Carbon on the oxygen site in Rh2O3(II)-type In₂O₃ (on the 8d position, fractional coordinates 0.15, 0.39, 0.4) was studied in DFT-HSE06 (remark: further charges may be stable), where its (1+/0) thermodynamic transition level above the valence band edge equals 2.46 eV and its (1+/0) thermodynamic transition level below the conduction band edge equals 0.01 eV.